| Compound | Case | Functional | Remark | Result |
|---|---|---|---|---|
| F adsorbed on clean Si(111)-2×2 (adatom and rest-atom structure), 1.3 atoms/nm² | reaction F(g) → F(surface), 1.53 nm² cell | rev-vdW-DF2//r²SCAN+rVV10 | r2SCAN+rVV10 missed its lab check on metals | mean reaction energy (from zero up to this coverage) -5.71 eV |
| reconstructed fluorinated monoclinic ZrO2(-111) surface bearing F, after adsorption of 6.0 HF/nm² | reaction HF(g) → HF(surface, split or whole), 1.33 nm² cell | HSE06//r²SCAN+rVV10 | not checked against measurements; a rebuilt layer, which a real surface needn't reach | mean reaction energy (from 4.5 per nm² up to this coverage) -0.87 eV |
| Rh(111) + 1.3 O/nm² (adsorbed on the bare surface) | reaction O(g) → O(surface), 0.75 nm² cell | r²SCAN+rVV10 | this method missed its lab check; its electronic state is in doubt; r2SCAN+rVV10's magnetism here may be an artefact | mean reaction energy (from zero up to this coverage) -5.11 eV |
| diamond(111), with one H on each top C atom, after replacing 1.1 H per nm² by Cl | reaction H(surface) + HCl(g) → Cl(surface) + H2(g), 0.88 nm² cell | rev-vdW-DF2//r²SCAN+rVV10 | r2SCAN+rVV10 missed its lab check on metals | mean reaction energy (from zero up to this coverage) 0.54 eV |